DLPNO-CCSD(T)/CBS//B3LYP-D4 plus ωB97M-V/SMD solvation gives the aqueous reaction HF + Si(OH)3(OSi(OH)2(NHSiH3)) → SiH3(NH2) + Si(OH)3(OSiF(OH)2) (1 molar in pure water, molecules treated as undissociated, explicit solvent omitted) (remark: checked against only a few measurements; the continuum hydrates HF too weakly) a ΔG of reaction (25 °C) of -69.9 kJ/mol.